LDA predicts that SnPbSi2O8 [#65] has an atomic volume of 10.1 Å³/atom. HSE06 gives SrSi2-type BaSi2 (+1% (111) biaxial strain) a lowest Γ-point phonon frequency excluding acoustic modes (imaginary reported as negative) of 54.59 cm-1. TASK predicts that B3N2As [#119] has a calculated smallest valence-to-conduction band gap at the same k-point of 1.716 eV. PBEsol predicts that NaHfZrN3 [C2/m] (remark: doubtful) has a hole conductivity effective mass (directional harmonic mean) of 0.463 m0. HSE06 gives La2CuGe [#225] a calculated VBM–CBM gap of 0.00 eV. vdW-DF gives SrPdZn [P-6m2] a heat of formation of -0.71 eV atom⁻¹. HSE06 predicts that LuScO2S [#99] has a calculated smallest valence-to-conduction band gap at the same k-point of 4.284 eV. PBEsol gives NbPtAl [#216] a heat of formation of -0.67 eV atom⁻¹.